{"compound": "HfPtS3Te", "space_group": "No. 156", "method": "r²SCAN", "hole effective mass (harmonic mean over directions) [m₀]": 1.931}
{"compound": "sodium gallium hydride (Na2GaH5)", "space_group": "No. 123", "system": "on the lattice of Na2AlH5", "method": "N12", "hole effective mass (harmonic mean over directions) [m₀]": 0.781}
{"compound": "ilmenite-type CaSnO3", "system": "-3% biaxial strain in the (0001) plane", "method": "HSE06", "remark": "doubtful", "hole effective mass (harmonic mean over directions) [m₀]": 2.077}
{"compound": "calcium hafnium sulfide (CaHfS3)", "space_group": "No. 148", "method": "LDA", "hole effective mass (harmonic mean over directions) [m₀]": 0.577}
{"compound": "AlP", "space_group": "F-43m", "system": "on the lattice of AlAs", "method": "r²SCAN", "hole effective mass (harmonic mean over directions) [m₀]": 0.335}
{"compound": "Ga2SnGeO7", "space_group": "No. 8", "method": "r²SCAN", "remark": "doubtful", "hole effective mass (harmonic mean over directions) [m₀]": 3.009}
{"compound": "ordered RbMg0.5Hg0.5F3", "space_group": "No. 225", "method": "vdW-DF-cx", "remark": "doubtful", "hole effective mass (harmonic mean over directions) [m₀]": 4.088}
{"compound": "MgCu2SiS4", "space_group": "No. 121", "method": "r²SCAN", "hole effective mass (harmonic mean over directions) [m₀]": 0.753, "Voigt–Reuss–Hill shear modulus [GPa]": 31.56, "VRH-averaged elastic modulus E [GPa]": 83.71, "stiffness matrix element C11 [GPa]": 111.4, "stiffness matrix element C12 [GPa]": 71.56}
{"compound": "C50H56F4N4S2", "space_group": "P-1", "method": "rMS-RPBEl", "remark": "doubtful", "hole effective mass (harmonic mean over directions) [m₀]": 3.899}
{"compound": "potassium aluminum phosphide (K3AlP2)", "space_group": "No. 15", "method": "HSE06", "remark": "doubtful", "hole effective mass (harmonic mean over directions) [m₀]": 1.830}
{"compound": "GeSi5", "space_group": "No. 13", "system": "+3% biaxial strain in the (001) plane, other dimensions held", "method": "PBEsol", "remark": "doubtful: the gap is so narrow that the bands may be inverted", "hole effective mass (harmonic mean over directions) [m₀]": 0.181}
{"compound": "scandium indium sulfide (ScInS2)", "space_group": "No. 194", "system": "-0.5% biaxial strain in the (10-10) plane", "method": "r²SCAN+rVV10+SOC", "hole effective mass (harmonic mean over directions) [m₀]": 0.281, "total energy per atom referenced to zero strain [meV/atom]": 0.413, "mean biaxial stress (tension positive) [GPa]": -0.603}
{"compound": "C34H22S4", "space_group": "No. 12", "method": "LDA", "remark": "doubtful: the cell may not be fully relaxed", "hole effective mass (harmonic mean over directions) [m₀]": 1.484}
{"compound": "indium fluoride (InF3)", "space_group": "No. 167", "method": "LDA", "remark": "doubtful", "hole effective mass (harmonic mean over directions) [m₀]": 3.341}
{"compound": "brannerite-type ZnV2O6", "system": "+1% uniaxial strain along [001]", "method": "vdW-DF-cx", "hole effective mass (harmonic mean over directions) [m₀]": 1.263}
{"compound": "palmierite-type Ba3Nb2O8", "system": "-0.5% biaxial strain in the (0001) plane", "method": "revTPSS", "remark": "doubtful", "hole effective mass (harmonic mean over directions) [m₀]": 4.164}